DFT results

formula, space group, case, experimental value, method, remark, result
C-type scandium(III) oxide, -, "N_O, minimum-energy configuration at every charge state", -, DD-r2SCAN, not checked against measurements, "charge-state transition level (0/−) referenced to the VBM 2.85 eV; pressure dependence of the (0/-1) level above EV, d(ET − EV)/dP 5 meV/GPa; pressure derivative of the (0/-1) level depth below the conduction-band minimum 3 meV/GPa"
monoclinic HfO2, P21/c, "Nb on Hf's site next to a vacancy of O, on the O site with 4 Hf neighbours at a mean 2.20 Å, net spin 1 μB at charge 0 and 2 μB at charge -1", -, HSE, -, charge-state transition level (0/−) referenced to the VBM 4.62 eV; charge-state transition level (0/−) under the CBM 1.10 eV
Ti-doped 2H-MoTe2 monolayer (free-standing) with Ti replacing Mo and a neighbouring adsorbed H atom, -, -, -, r2SCAN+rVV10 + spin-orbit coupling, the same atoms are lower as another defect; such values missed their lab check, charge-state transition level (+/0) referenced to the VBM -0.19 eV; charge-state transition level (+/0) under the CBM 1.23 eV; ε(+1/0) vs. vacuum -5.14 eV; charge-state transition level (0/−) referenced to the VBM 0.38 eV; charge-state transition level (0/−) under the CBM 0.65 eV; ε(0/-1) vs. vacuum -4.56 eV
diamond-cubic Ge, Fd-3m, "O on Ge's site, in its lowest form at each charge", -, HSE, -, "charge-state transition level (−/2−) referenced to the VBM 0.59 eV; pressure dependence of the (-1/-2) level above EV, d(ET − EV)/dP 20 meV/GPa; pressure derivative of the (-1/-2) level depth below the conduction-band minimum 31 meV/GPa"
Si_S in free-standing monolayer 2H-MoS2, -, -, -, dielectric-dependent range-separated hybrid r2SCAN, such values missed their lab check, charge-state transition level (0/−) referenced to the VBM 1.25 eV; charge-state transition level (0/−) under the CBM 1.50 eV; ε(0/-1) vs. vacuum -5.41 eV; charge-state transition level (−/2−) referenced to the VBM 2.94 eV; charge-state transition level (−/2−) under the CBM -0.19 eV; ε(-1/-2) vs. vacuum -3.72 eV
zinc-blende Ge0.5Si0.5, -, Sr_Si, -, G₀W₀@r2SCAN + r2SCAN relaxation energies, a charge may not be stable; not converged with the cell's size; not checked against measurements, charge-state transition level (−/2−) referenced to the VBM 0.97 eV
alpha-Al2O3, R-3c, interstitial N, -, r2SCAN with HSE06 band edges, a lower state may be missing; the host's gap may be too narrow, charge-state transition level (+/0) referenced to the VBM 2.43 eV; charge-state transition level (+/0) under the CBM 5.68 eV; charge-state transition level (0/−) referenced to the VBM 3.95 eV; charge-state transition level (0/−) under the CBM 4.16 eV
rutile MgF2, P42/mnm, B on Mg's site, -, DD-RSH-CAM, the host's gap may be too wide; this method missed its lab check, charge-state transition level (+/0) referenced to the VBM 11.27 eV; charge-state transition level (+/0) under the CBM 2.94 eV; charge-state transition level (0/−) referenced to the VBM 11.65 eV; charge-state transition level (0/−) under the CBM 2.56 eV
beta-gallia, C2/m, "Fe_Ga, at the 4i position with 6 O nearest neighbours at 2.00 Å on average", -, HSE, less sure for a partly filled d or f shell; a charge may not be stable; the carriers may be the host's own; the host's gap may be too narrow; this method missed its lab check, charge-state transition level (2+/+) referenced to the VBM 0.25 eV; charge-state transition level (2+/+) under the CBM 3.97 eV
in-layer Co interstitial defect in free-standing ML 2H-MoSe2, -, -, -, HSE, the same atoms are lower as another defect; a charge is only barely stable; such values missed their lab check, charge-state transition level (+/0) referenced to the VBM 0.07 eV; charge-state transition level (+/0) under the CBM 1.91 eV; ε(+1/0) vs. vacuum -5.65 eV
h-boron nitride, P6_3/mmc, Sb_B, -, G₀W₀@r2SCAN + r2SCAN+rVV10 relaxation energies, the host's gap may be too narrow; not converged with the cell's size; not checked against measurements, charge-state transition level (+/0) referenced to the VBM 0.81 eV; charge-state transition level (0/2−) referenced to the VBM 5.32 eV
sulfur atom replacing tin in a free-standing 1T-SnS2 monolayer, -, -, -, r2SCAN+rVV10 + spin-orbit coupling, such values missed their lab check, charge-state transition level (2+/0) referenced to the VBM 0.04 eV; charge-state transition level (2+/0) under the CBM 1.92 eV; ε(+2/0) vs. vacuum -7.08 eV
HfZrO4, Cmmm, C on Hf's site, -, r2SCAN with HSE06 band edges + a polaron self-interaction correction, the carriers may be the host's own; a charge may not be stable; the host's gap may be too narrow; the carriers probably lie mostly on the host's atoms, charge-state transition level (4+/+) referenced to the VBM 0.74 eV; charge-state transition level (4+/+) under the CBM 4.56 eV
gold interstitial in amorphous As2Se3, -, "lowest-energy site per supercell, averaged over supercells", -, r²SCAN, "not checked against measurements; a learned potential made the glass; the guest binds to a flaw of the glass in some cells; a charge between them is left out, as it didn't stay on the guest; inside a band", charge-state transition level (3+/+) referenced to the VBM -0.15 eV
Mo-doped 2H-WSe2 monolayer (free-standing) with Mo replacing W and a neighbouring adsorbed H atom, -, -, -, r2SCAN+rVV10, the same atoms are lower as another defect; such values missed their lab check, charge-state transition level (+/0) referenced to the VBM 0.59 eV; charge-state transition level (+/0) under the CBM 1.11 eV; ε(+1/0) vs. vacuum -4.76 eV; charge-state transition level (0/−) referenced to the VBM 1.50 eV; charge-state transition level (0/−) under the CBM 0.20 eV; ε(0/-1) vs. vacuum -3.84 eV
LiNbO3-type lithium metatantalate, -, Ti_i, -, HSE, a lower state may be missing; the guest may have taken a host atom's site; less sure for a partly filled d or f shell; the host's gap is unsure; this method missed its lab check, charge-state transition level (4+/3+) referenced to the VBM 3.67 eV; charge-state transition level (4+/3+) under the CBM 1.82 eV; charge-state transition level (+/0) referenced to the VBM 5.20 eV; charge-state transition level (+/0) under the CBM 0.29 eV
4H-SiC, P63mc, "W on Si's site, on the quasi-cubic site of Si, net spin 1 μB at charge +1 and 2 μB at charge 0", "SiC (4H, P63mc): defect level below the conduction band = 1.45 eV (for W, deep donor (+/0), approximate optical photoionization threshold, photo-induced absorption threshold)", r²SCAN, this method missed its lab check, charge-state transition level (+/0) referenced to the VBM 1.33 eV; charge-state transition level (+/0) under the CBM 1.27 eV
cubic SrTiO3, Pm-3m, Cr on Sr's site, -, r2SCAN with HSE06 band edges, less sure for a partly filled d or f shell; the host's gap is unsure; this method missed its lab check, charge-state transition level (4+/3+) referenced to the VBM 0.49 eV; charge-state transition level (4+/3+) under the CBM 2.84 eV; charge-state transition level (3+/+) referenced to the VBM 1.26 eV; charge-state transition level (3+/+) under the CBM 2.07 eV; charge-state transition level (+/0) referenced to the VBM 3.12 eV; charge-state transition level (+/0) under the CBM 0.21 eV
rhombohedral YOF, R-3m, N on F's site, -, G₀W₀@r2SCAN + r2SCAN relaxation energies, the host's gap may be too narrow; not converged with the cell's size; not checked against measurements, charge-state transition level (−/2−) referenced to the VBM 3.71 eV
zinc-blende indium monoarsenide, F-43m, Cr_In, "InAs (F-43m): defect level below the conduction band = 160 meV (for Cr, donor)", HSE, "spin-orbit coupling matters here, and is left out; less sure for a partly filled d or f shell; a charge may not be stable; this method missed its lab check", charge-state transition level (+/0) referenced to the VBM 0.03 eV; charge-state transition level (+/0) under the CBM 0.40 eV
Mn_W-V_S defect pair in a free-standing 2H-WS2 monolayer, -, -, -, rev-vdW-DF2, its spin or shape changed in this method; such values missed their lab check, charge-state transition level (+/0) referenced to the VBM -0.33 eV; charge-state transition level (+/0) under the CBM 2.19 eV; ε(+1/0) vs. vacuum -6.26 eV; charge-state transition level (0/−) referenced to the VBM 1.50 eV; charge-state transition level (0/−) under the CBM 0.37 eV; ε(0/-1) vs. vacuum -4.43 eV
alpha-gallium mononitride, -, Co_i, -, HSE, a lower state may be missing; less sure for a partly filled d or f shell; the host's gap may be too narrow; this method missed its lab check, charge-state transition level (2+/+) referenced to the VBM 1.13 eV; charge-state transition level (2+/+) under the CBM 2.08 eV
alpha-Si3N4, P31c, "Ti on Si's site, on the 6c site with 4 N neighbours at a mean 1.74 Å", -, DD-RSH-CAM, less sure for a partly filled d or f shell; the carriers may be the host's own; a charge may not be stable; this method missed its lab check, charge-state transition level (−/2−) referenced to the VBM 6.28 eV; charge-state transition level (−/2−) under the CBM 0.97 eV
monoclinic ZrO2, P21/c, "Cr on Zr's site, net spin 2 μB at charge 0 and 3 μB at charge -1", -, DD-r2SCAN, -, charge-state transition level (0/−) referenced to the VBM 1.67 eV; charge-state transition level (0/−) under the CBM 4.34 eV